Computed values

crystal & symmetry & case & theory & remark & result \\
\hline
non-polar orthorhombic (Pbcn) Hf0.5Zr0.5O2 with Se on 1.56% of the anion sites & - & stress-free, one quasi-random Hf16Zr16O63Se cell & HSE06 on r2SCAN+rVV10 geometries & not checked against measurements & highest occupied state relative to that of the ferroelectric Pca2_1 phase (anion alignment) -0.16 eV; conduction band minimum relative to that of the polar Pca21 phase (aligned at the anions) 0.24 eV \\
alpha-quartz silicon(IV) oxide & P3221 & substitutional Hg impurity at the Si site, charge -1, spin 1/2, about C2 symmetry, nucleus: Si with 4 O at 1.59 to 1.63 Å, 3.21 Å from the atom with the most spin, mean of 2 alike & PBEsol on HSE06 geometries & - & N↑ − N↓ in the atom's Voronoi cell 0.002 electrons \\